Compound  Space group  Functional  Remark  Result
Sc<sub>3</sub>Mn<sub>2</sub>Ag  P4/mmm  r2SCAN  doubtful: it relaxed to a cell whose proportions differ from the given one's by over 8%; without LO-TO splitting  highest zone-center phonon frequency 202 cm⁻¹
Hf3Cu  P4/mmm  r2SCAN  -  formation energy -0.1 eV per atom